Computed values

Zr$_{3}$Ni$_{4}$As$_{4}$ (space group I$\bar{4}$2m) by r2SCAN => electron effective mass m$_{n}$* (density of states) 0.93 m0, effective conduction band density of states (300 K) 2.2e+19 cm^-3, splitting between the lowest and second-lowest conduction bands 0.05 eV, m$_{h}$* 0.84 m0, density-of-states mass m$_{d}$* for holes 2.4 m0, effective density of states at the valence band edge at 300 K 9.1e+19 cm^-3